DFT results

H-transfer step from adsorbed SiH3F to the Mo(110) surface, SiH3F* → SiH2F* + H* | harmonic transition-state theory on r2SCAN+rVV10//rev-vdW-DF2 (remark: the same calculation in rev-vdW-DF2 missed its lab check on barriers; it probably has a faster way to split) | log10 of the forward rate coefficient in s⁻¹ at 200 °C 12.8 | log10 of the forward rate coefficient in s⁻¹ at 300 °C 12.8 | log10 of the forward rate coefficient in s⁻¹ at 400 °C 12.8 | log10 of the reverse reaction rate per site in s⁻¹ at unit coverages and 300 °C 8.3 | log10 γ at 300 °C, γ = reaction probability per gas-surface collision 0.0